Computed values

formula  system  functional  remark  result
Zr substituting for one Si atom at a depth of 0.4 Å in Sc-terminated ScSi(010)  c shortest, b longest axis (c < a < b)  rev-vdW-DF2  this method missed its lab check on pure metals; not fully relaxed  substitution energy (Zr taken from solid Zr, Si returned to solid Si) 2.94 eV
Rh substituting for one Ti atom 0.6 Å beneath the Si/Ti-terminated (131) surface of C54 TiSi2  indices refer to a cell with a < b < c  r2SCAN+rVV10 on rescaled rev-vdW-DF2 geometries  the same calculation in rev-vdW-DF2 missed its lab check on pure metals  substitution energy (Rh taken from solid Rh, Ti returned to solid Ti) -0.30 eV; segregation energy (from the like site 4.6 Å deep, negative if this site is favored) -0.71 eV
Ru substituting for one Si atom at a depth of 0.7 Å in Si/Ti-terminated TiSi(210)  lattice parameters b < c < a  rev-vdW-DF2  this method missed its lab check on pure metals  substitution energy (Ru taken from solid Ru, Si returned to solid Si) 1.29 eV; segregation energy (from the like site 5.0 Å deep, negative if this site is favored) -0.23 eV
Ir-doped Pd(100) (one substitutional Ir in the topmost layer)  -  r2SCAN+rVV10 on rescaled rev-vdW-DF2 geometries  the same calculation in rev-vdW-DF2 missed its lab check on pure metals  substitution energy (Ir taken from solid Ir, Pd returned to solid Pd) 0.94 eV; segregation energy (from the like site 3.9 Å deep, negative if this site is favored) 0.59 eV
substitutional Ga on the Zr site in amorphous Cu50Zr50  unweighted average over sites  RPBE on r2SCAN geometries  not checked against measurements; a learned potential made the glass; only 1 site gave a value  substitution energy (against bulk Ga and bulk Zr) -0.29 eV
Si-terminated TaSi2(10-12) with one Si atom in the surface plane replaced by Nb  -  BEEF-vdW on rescaled rev-vdW-DF2 geometries  the same calculation in rev-vdW-DF2 missed its lab check on pure metals  substitution energy (Nb taken from solid Nb, Si returned to solid Si) 1.73 eV; segregation energy (from the like site 4.2 Å deep, negative if this site is favored) -0.14 eV
substitutional Mg on the W site in amorphous Ru46W28N26  unweighted average over sites  DFT-r2SCAN  not checked against measurements; a learned potential made the glass; only 2 sites gave a value  substitution energy (against bulk Mg and bulk W) -0.19 eV
substitutional Ta on the Ir site in amorphous Ir45Ta55  unweighted average over sites  DFT-r2SCAN  not checked against measurements; a learned potential made the glass; only 2 sites gave a value  substitution energy (against bulk Ta and bulk Ir) 1.01 eV
Mo(100) slab with a single Zr-for-Mo substitution at 1.4 Å depth  -  rev-vdW-DF2  this method missed its lab check on pure metals  substitution energy (Zr taken from solid Zr, Mo returned to solid Mo) -0.03 eV; segregation energy (from the like site 4.6 Å deep, negative if this site is favored) -0.18 eV
Zn in place of one Ru atom 2.1 Å below the Al/Ru-terminated RuAl(110) surface  -  rev-vdW-DF2  this method missed its lab check on pure metals  substitution energy (Zn taken from solid Zn, Ru returned to solid Ru) 0.22 eV; segregation energy (from the like site 4.2 Å deep, negative if this site is favored) -0.34 eV
substitutional Pd at a top-layer Al site of the Al/Rh-terminated RhAl(110) surface  -  RPBE on rescaled rev-vdW-DF2 geometries  the same calculation in rev-vdW-DF2 missed its lab check on pure metals  substitution energy (Pd taken from solid Pd, Al returned to solid Al) 1.69 eV; segregation energy (from the like site 4.3 Å deep, negative if this site is favored) -0.72 eV
Hf on Ru's site in amorphous Ru70Ta30  mean over sites  PBEsol on r2SCAN geometries  not checked against measurements; a learned potential made the glass  substitution energy (against bulk Hf and bulk Ru) -0.04 eV
Rh(111) slab with a single Sc-for-Rh substitution at 4.3 Å depth  -  BEEF-vdW on rescaled rev-vdW-DF2 geometries  the same calculation in rev-vdW-DF2 missed its lab check on pure metals  substitution energy (Sc taken from solid Sc, Rh returned to solid Rh) -2.06 eV
Zr_Ti defect 3.8 Å beneath the Si/Ti-terminated (0001) surface of Ti5Si3  -  BEEF-vdW on rescaled rev-vdW-DF2 geometries  the same calculation in rev-vdW-DF2 missed its lab check on pure metals  substitution energy (Zr taken from solid Zr, Ti returned to solid Ti) 0.71 eV
Mo/Si-terminated tetragonal MoSi2(110) with one Si atom 4.5 Å below the surface replaced by Mg  -  BEEF-vdW on rescaled rev-vdW-DF2 geometries  the same calculation in rev-vdW-DF2 missed its lab check on pure metals  substitution energy (Mg taken from solid Mg, Si returned to solid Si) 1.53 eV
Cu(111) slab with a single Nb-for-Cu substitution at 4.1 Å depth  -  rev-vdW-DF2  this method missed its lab check on pure metals  substitution energy (Nb taken from solid Nb, Cu returned to solid Cu) 1.23 eV
one hydrogen atom replacing a host atom 1.9 Å beneath the (0001) face of ferromagnetic cobalt  vacancy formation included, H at the side of the vacancy  BEEF-vdW on rescaled rev-vdW-DF2 geometries  the same calculation in rev-vdW-DF2 missed its lab check on pure metals  substitution energy (H taken from gaseous ½ H2, Co returned to ferromagnetic solid Co) 2.01 eV; segregation energy (from the like site 4.0 Å deep, negative if this site is favored) 0.00 eV
substitutional Ti on the W site in amorphous Ru46W28N26  unweighted average over sites  RPBE on r2SCAN geometries  not checked against measurements; a learned potential made the glass; only 2 sites gave a value  substitution energy (against bulk Ti and bulk W) -1.85 eV
Zn on Ru's site in amorphous Ru72B28  mean over sites  DFT-r2SCAN  not checked against measurements; a learned potential made the glass  substitution energy (against bulk Zn and bulk Ru) -0.07 eV
substitutional Nb on the Ru site in amorphous Ru46W28N26  unweighted average over sites  RPBE on r2SCAN geometries  not checked against measurements; a learned potential made the glass; only 2 sites gave a value  substitution energy (against bulk Nb and bulk Ru) -1.23 eV
Rh substituting for one Al atom at a depth of 4.1 Å in Al/Co-terminated CoAl(110)  -  r2SCAN+rVV10 on rescaled rev-vdW-DF2 geometries  the same calculation in rev-vdW-DF2 missed its lab check on pure metals; the slab may have a lower magnetic state  substitution energy (Rh taken from solid Rh, Al returned to solid Al) 2.57 eV
Au on Ti's site in amorphous Ti35Al15N50  mean over sites  RPBE on r2SCAN geometries  not checked against measurements; a learned potential made the glass  substitution energy (against bulk Au and bulk Ti) 3.59 eV
Br_Si defect 1.9 Å beneath the Co/Si-terminated (110) surface of CoSi2  -  rev-vdW-DF2  this method missed its lab check on pure metals; metastable, as the impurity lies over 1 eV lower away from the site  substitution energy (Br taken from gaseous HBr minus ½ H2, Si returned to solid Si) 3.25 eV; segregation energy (from the like site 3.8 Å deep, negative if this site is favored) 0.13 eV
substitutional Ti on the W site in amorphous W64B20N16  unweighted average over sites  PBEsol on r2SCAN geometries  not checked against measurements; a learned potential made the glass  substitution energy (against bulk Ti and bulk W) -1.13 eV